Formula, System, Method, Bader charge on As in the ground state [e], "net Bader charge of the core-ionized arsenic atom, core-hole charge included [e]"
"bare, unpassivated (110) GaAs", "surface As atom (bonded to 3 Ga, and to Mo of the adsorbate; 0.3 Å below the adsorbate-free surface's top heavy atom) beside intact adsorbed MoO2Cl2, adsorption density 0.74 nm⁻²", r²SCAN on r²SCAN+rVV10 geometries, -0.67, -0.75